First-principles data

crystal & space group & case & functional & atomic volume [Å³ per atom] \\
\hline
Rb$_{2}$In$_{3}$Re$_{5}$O$_{20}$ & C2/c & - & DFT-r2SCAN & 18.2 \\
CsSc$_{13}$Hf$_{6}$S$_{32}$ & P2/m & - & r2SCAN+rVV10 & 25.8 \\
SrBi4S7 & Cm & - & r2SCAN+rVV10 & 26.4 \\
RbZr$_{10}$O$_{4}$N$_{8}$ & P2$_{1}$/m & - & DFT-r2SCAN & 13.7 \\
Sc3SbS6 & P-3 & - & r2SCAN+rVV10 & 22.6 \\
La2AlP3 & Pnma & - & DFT-r2SCAN & 23.6 \\
Rh$_{3}$Ga$_{2}$Sn & P4/mmm & - & DFT-r2SCAN & 14.7 \\
W$_{9}$Al & P4/m & - & DFT-r2SCAN & 15.8 \\
Ra$_{2}$B$_{2}$O$_{5}$ & P2$_{1}$/c & - & DFT-r2SCAN & 17.0 \\
Na$_{8}$Bi$_{3}$Nb$_{5}$O$_{24}$ & R3 & - & DFT-r2SCAN & 13.4 \\
AlCrV$_{2}$O$_{6}$ & Ibca & - & DFT-HSE06 & 9.8 \\
CuSbN$_{2}$F$_{6}$ & Pnma & - & r2SCAN+rVV10 & 14.9 \\
CsSr$_{2}$LaRu$_{8}$As$_{8}$ & P4/mmm & - & DFT-r2SCAN & 20.9 \\
Pt$_{8}$Ga$_{2}$AlGe$_{5}$ & Pm & - & OFR2 & 16.0 \\
Ir36Zn21Al12Si3H & Cm & no spin & DFT-r2SCAN & 13.3 \\
CaMn(BO3)2 & R-3 & - & DFT-r2SCAN & 10.0 \\
CsPd$_{3}$S$_{4}$ & P6/mmm & - & DFT-r2SCAN & 26.9 \\
CdSiF$_{6}$ & R$\bar{3}$ & - & DFT-r2SCAN & 12.3 \\
Zn$_{3}$Al$_{2}$Sn$_{3}$As$_{8}$ & I$\bar{4}$3m & - & r2SCAN+rVV10 & 24.5 \\
GdYFe$_{2}$O$_{6}$ & Pmc2$_{1}$ & - & DFT-HSE06 & 11.3 \\
CoIr & R$\bar{3}$m & - & DFT-r2SCAN & 12.8 \\
IrSbTe & P213 & - & r2SCAN+rVV10 & 22.2 \\
Ba$_{8}$MgMn$_{2}$Pd$_{8}$Zn & P2/m & - & r2SCAN+rVV10 & 32.6 \\
Hg$_{2}$Sc$_{4}$N$_{3}$ & P$\bar{3}$m1 & - & DFT-r2SCAN & 14.8 \\